First-principles data

Q: What does r2SCAN+rVV10 give for the etch step (*O)3SiCl + H2O(g) → (*O)2SiCl(OH) + *OH (H2O breaking the Si-O back bond) on hydroxylated α-cristobalite SiO2(101) (4.9 OH/nm², single silanols) (1.63 nm² supercell) (remark: charges from the smooth valence density)?
A: The QTAIM charge of the reacting Si atom in the transition state is 3.19 e and the QTAIM charge of the reacting H atom in the transition state is 0.66 e.

Q: What does r2SCAN+rVV10 give for the reaction EtOH → OEt* + H* (by O-H scission, opening one of the surface's Si-N bonds; EtOH = ethanol) on NH2/NH-terminated amorphous Si3N4 (4.3 NH2/nm², 4.3 NH/nm²) (1.16 nm² surface unit cell) (remark: one patch of a glass that a learned potential made; the slab has a lower form)?
A: The q_Bader of the reacting Si atom at the transition state is 3.15 e, the q_Bader of the reacting N atom at the transition state is -1.71 e, the q_Bader of the reacting O atom at the transition state is -1.24 e and the q_Bader of the reacting H atom at the transition state is 0.47 e.